First-principles data

Crystal & Case & Method & Remark & Result \\
\hline
H interstitial in the interfacial region of HfO2 on Ga-terminated (001) GaAs & 2.5 Å into the GaAs from interface 2, the lower cation-terminated (001) face of GaAs against HfO2, bonded to 1 As at charge +1, bonded to 1 Ga at charge -1 & HISS & one site in one model; its depth differs with its charge; the same calculation in HSE06 missed its lab check & energy of the +1/-1 transition level relative to the valence-band edge of GaAs 1.17 eV \\
regular As–As bond carrying 2 additional F atoms, near the Al2O3/As-terminated GaAs(001) interface & 1.0 Å into the GaAs from interface 1, the upper As-terminated (001) face of GaAs against Al2O3 & r2SCAN meta-GGA & one site in one model; a metastable level in HSE06; the passivant doesn't stay bonded at the defect; the defect moves or rebonds away from this site; the same calculation in HSE06 missed its lab check & energy of the 0/-1 transition level relative to the valence-band edge of GaAs 0.25 eV \\
a P vacancy near the interface of pseudomorphic In0.5Ga0.5P on GaAs(001) & 6.3 Å into the In0.5Ga0.5P from interface 1, at a site bonded to 2 Ga + 2 In & r2SCAN meta-GGA & one site in one model; one charge is only metastable; includes a wider rearrangement of the stack; the same calculation in HSE06 missed its lab check & energy of the -1/-3 transition level relative to the valence-band edge of GaAs 1.05 eV; energy of the -2/-3 transition level relative to the valence-band edge of GaAs 1.07 eV \\